crystal & space group & system & theory & remark & formation energy E$_{f}$ [eV] \\
\hline
ScHf3Zr2 & P-62m & neutral Zr vacancy, 48-atom cell, from the pure elements & r²SCAN & - & 2.74 \\
MnCsTe$_{2}$ & P$\bar{1}$ & neutral Li at an interstitial site ($\mathrm{Li_{i}}$), 32-atom cell, from the pure elements & r²SCAN & - & -0.96 \\
NiPdSrSb$_{2}$ & P4/nmm & neutral Ni monovacancy ($\mathrm{V_{Ni}}$), 30-atom cell, from the pure elements & GGA-PBEsol & - & 0.36 \\
CdZn4Te5 & I-4 & neutral Te interstitial, 30-atom cell, from the pure elements & DFT-LDA & doubtful: it includes the strain energy of another functional's geometry & 2.01 \\
Sn$_{2}$CdPb$_{3}$Te$_{6}$ & Pm & neutral Sn monovacancy ($\mathrm{V_{Sn}}$) (site 2 of 2), 24-atom cell, from the pure elements & TM & doubtful: it includes the strain energy of another functional's geometry & 1.09 \\
PbCdSn2Se4 & Pm & neutral Sn vacancy (site 2 of 2), 32-atom cell, from the pure elements & r²SCAN & doubtful: it includes the strain energy of another functional's geometry & 0.34 \\
Mo$_{3}$Nb$_{3}$CN$_{5}$ & P3m1 & neutral antisite C on the N sublattice ($\mathrm{C_{N}}$) (site 5 of 5), 48-atom cell, from the pure elements & HSE & doubtful: it includes the strain energy of another functional's geometry & 0.54 \\
K2SiAs2 & Ibam & neutral H interstitial, 30-atom cell, from the pure elements & PET-MAD-S 1.6 (machine-learned potential) & - & 0.91 \\
InLa$_{4}$Te$_{3}$ & I4/mmm & neutral In interstitial ($\mathrm{In_{i}}$), 32-atom cell, from the pure elements & HSE & doubtful: it includes the strain energy of another functional's geometry & 2.75 \\
Nb2Pd9Bi & P4/mmm & neutral Nb vacancy, 24-atom cell, from the pure elements & r²SCAN+rVV10 & - & 1.57 \\
Ti3Si2 & P4/mbm & neutral O interstitial, 30-atom cell, Ti-rich & r²SCAN & - & -4.40 \\
IrRu$_{4}$ & R$\bar{3}$m & neutral N at an interstitial site ($\mathrm{N_{i}}$), 35-atom cell, Ru-rich & HSE & doubtful: it includes the strain energy of another functional's geometry & 0.17 \\
Zr$_{6}$GeSb$_{2}$ & P31m & neutral antisite Zr on the Sb sublattice ($\mathrm{Zr_{Sb}}$), 27-atom cell, from the pure elements & vdW-DF-C09 & doubtful: it includes the strain energy of another functional's geometry & 3.60 \\
Zn$_{3}$Cd$_{4}$MgS$_{8}$ & Cm & neutral S monovacancy ($\mathrm{V_{S}}$) (site 8 of 8), 32-atom cell, from the pure elements & GGA-PBEsol & - & 2.91 \\
In5GaP6 & C222 & neutral In vacancy (site 3 of 3), 24-atom cell, from the pure elements & r²SCAN & - & 4.57 \\
Cd$_{3}$Mg$_{3}$Se$_{4}$Te$_{2}$ & P1 & neutral Mg monovacancy ($\mathrm{V_{Mg}}$) (site 1 of 3), 24-atom cell, from the pure elements & PET-OMat-S (machine-learned potential) & - & 4.21 \\